Simulation summary

MACE-MPA-0 (machine-learned potential) run on GaB2N2P (P3m1), on the lattice of AlB2N2P finished: single-crystal elastic constant C44 = 86.89 GPa, VRH Poisson's ratio = 0.316, longitudinal sound velocity v_l (polycrystalline) = 8.827 km/s, transverse wave speed c_T in a polycrystalline solid = 4.576 km/s, Debye temperature derived from elastic moduli = 722.5 K
MACE-MPA-0 (machine-learned potential) run on rhombohedral Bi2LiRbO6 (R3, No. 146) finished: single-crystal elastic constant C44 = 39.07 GPa, VRH Poisson's ratio = 0.228, longitudinal sound velocity v_l (polycrystalline) = 4.036 km/s, transverse wave speed c_T in a polycrystalline solid = 2.395 km/s, Debye temperature derived from elastic moduli = 320.6 K
PET-OMAD-S (machine-learned potential) run on rhombohedral PbCdSSe (R3m, No. 160) finished: single-crystal elastic constant C44 = 30.07 GPa, VRH Poisson's ratio = 0.327, longitudinal sound velocity v_l (polycrystalline) = 3.566 km/s, transverse wave speed c_T in a polycrystalline solid = 1.810 km/s, Debye temperature derived from elastic moduli = 209.8 K
SevenNet-l3i5 (machine-learned potential) run on rhombohedral Bi2Pd3O2 (R-3m, No. 166) finished: single-crystal elastic constant C44 = 28.93 GPa, VRH Poisson's ratio = 0.384, longitudinal sound velocity v_l (polycrystalline) = 3.463 km/s, transverse wave speed c_T in a polycrystalline solid = 1.503 km/s, Debye temperature derived from elastic moduli = 189.4 K